Computed values

titanium molybdenum cobalt silicide (TiMo2Co2Si3) in #63 was studied in r2SCAN (remark: doubtful: the cell and its end members may not have kept one structure), where its ΔE_mix vs. Cmcm Ti3Co2Si3 and Cmcm Mo3Co2Si3 equals -65.83 meV atom⁻¹.